Calculated properties

SevenNet-l3i5 (machine-learned potential) predicts that monoclinic Mn-Co-Ni compound MnCoNi<sub>3</sub> in Cm has a highest Γ-point phonon frequency of the simulation cell of 346.3 cm^-1.